r2SCAN predicts that orthorhombic Al4NiEr (space group Cmcm) has a formation energy of -0.6 eV per atom.